Computed values

Formula & Space group & Method & Result \\
\hline
cubic Fr2BiInI6 & Fm-3m & r2SCAN+rVV10 & highest NQR line (I) 208 MHz \\
cubic TlHg2PaCl6 & Fm-3m & r2SCAN+rVV10 & highest NQR line (Cl) 5.72 MHz \\
Ba2FeInO6 & Fm-3m & r2SCAN+U & highest NQR line (O) 2.53 MHz \\
cubic Cs2NaRhI6 & Fm-3m & r2SCAN+rVV10 & highest NQR line (I) 301 MHz \\
cubic NiPt(CN)6 & Fm-3m & DFT-r2SCAN & highest NQR line (N) 2.17 MHz \\
Fr2NaSbCl6 & Fm-3m & r2SCAN+rVV10 & highest NQR line (Cl) 10.2 MHz \\
cubic LiRa2AtO6 & Fm-3m & DFT-r2SCAN & highest NQR line (O) 2.66 MHz \\
Sr2IrTaO6 & Fm-3m & DFT-r2SCAN & highest NQR line (O) 1.35 MHz \\
cubic Cd3ZnS4 & P-43m & DFT-r2SCAN & highest NQR line (S) 1.31 MHz \\
tetragonal Y2FeCoSi2 & P-4m2 & DFT-r2SCAN & highest NQR line (Co) 5.60 MHz; field gradient Vzz (Si) -0.86 ×10²¹ V/m²; field gradient's asymmetry (Si) 0.82 \\
Cd3ZnO4 & P-43m & DFT-r2SCAN & highest NQR line (O) 0.290 MHz \\
cubic LaEuCoH6 & F-43m & DFT-r2SCAN & highest NQR line (H) 0.020 MHz \\